Si(100)-(2×1):H with H–Si–Si–H dimers, O atom (in O3Ru; bonded to Ru, and to 2 Si of the surface; one of 2 alike) of reacted RuO4 (split into O2Ru (on Si) and 2 × O (on Si)), coverage = 0.85/nm2 by PBEsol ΔSCF on r2SCAN+rVV10 geometries (remark: not checked against measurements; other products may be lower) -> EB(O 1s) − EB(O 1s, O bonded to Ru in RuO4 gas) -3.09 eV
the reaction CHCHCHCHCC* + O* → CHCCHCHCC* + OH* on Mo(110) by harmonic transition-state theory on optB88-vdW//rev-vdW-DF2 (remark: the same calculation in rev-vdW-DF2 missed its lab check on barriers; a lower path, on which other bonds change too, may exist) -> 200 °C forward rate constant per site at unit coverages, log10(k/s⁻¹) -4.7, 300 °C forward rate constant per site at unit coverages, log10(k/s⁻¹) -1.6, 400 °C forward rate constant per site at unit coverages, log10(k/s⁻¹) 0.6, log10 of the reverse reaction rate per site in s⁻¹ at unit coverages and 300 °C 0.0
gas-phase reaction SEt → S + Et by a collision-limit estimate on CCSD(T)//PBE0-D3(BJ) (remark: not checked against measurements) -> upper bound on log10(k∞/s⁻¹) at 200 °C -14.9, upper bound on log10(k∞/s⁻¹) at 300 °C -9.3, upper bound on log10(k∞/s⁻¹) at 400 °C -5.4
gaseous MoCl3Br⁻, quartet, anion of: bromotrichloromolybdenum by ωB97X-D3(BJ) -> highest Cl Hirshfeld spin population 0.14, integrated spin density on the Br atom (Hirshfeld partitioning) 0.14
an isolated pair of neutral Ti and Ge atoms, lowest electronic state found, the interaction energy over the bare nuclei's repulsion by scalar-relativistic r2SCAN (remark: not checked against measurements; r2SCAN's free Ti atom has a configuration that isn't the lowest in CCSD(T)) -> screening function at r = 1.5 Å 0.00148, screening function at r = 1.6 Å 0.000895, screening function at r = 1.8 Å 0.000158, screening function at r = 2 Å -0.000192, screening function at r = 2.2 Å -0.000406
Ga dangling bond with two As and one O back-bond near the Al2O3/Ga-terminated GaAs(001) interface, 0.5 Å into the GaAs from interface 2, the lower cation-terminated (001) face of GaAs against Al2O3, total charge 0, reaction: Ga• + H2 → Ga-H + H by HISS (remark: one path at one site in one model; the released atom ends up bonded, not free; not checked against measurements) -> energy change from the isolated neutral dangling bond and gaseous H2 to the initial state 0.29 eV, ΔETS vs. DB⁰ + H2(g) 0.94 eV, energy of the final state with respect to the neutral dangling bond plus free H2 0.18 eV, ΔE(∞), reactants and products each at infinite separation 1.19 eV
a-InGaZnO4 (cooling rate 270 K/ps), O atom (bonded to 1 In and 2 Ga; 3.91 Å from the defect) at an O vacancy holding two H (charge +2; as one H on metal and a hydroxyl; the missing O was bonded to 3 Zn; nearest metals Zn at 1.8 Å, Zn at 2.2 Å, Zn at 2.5 Å, Zn at 3.2 Å and In at 3.7 Å) by DFT-r2SCAN (remark: not checked against measurements; a learned potential made the glass; without the cell's charged background, about 0.2 eV higher per unit of positive charge; with the core hole its sign may differ) -> initial-state O 1s core-level shift (CLS) from the mean O binding energy in the defect-free film 0.60 eV, O 1s binding energy shift in the initial-state approximation, relative to the same atom without the defect 0.03 eV
cobalt–hafnium neutral-atom pair in isolation, CM-frame energies, classical scattering off the repulsive wall of the lowest electronic state found by scalar-relativistic r2SCAN (remark: not checked against measurements) -> σm at 100 eV 3.82 Å², σm at 300 eV 2.56 Å², σm at 1000 eV 1.52 Å², σm at 3000 eV 0.851 Å²